Simulation summary

YBiO4 (space group P2/c) by r2SCAN+rVV10 => volume 13.0 A^3/atom
τ-MnAl by r2SCAN => volume 13.9 A^3/atom
K2LiBi (space group P63/mmc), (0001) surface by r2SCAN+rVV10 => ionisation potential from a semi-local functional 1.91 eV, semi-local DFT electron affinity (EA) 1.25 eV
CsLa2H2S2 (space group R-3m) by r2SCAN => magnetic moment 0.00 μ_B/atom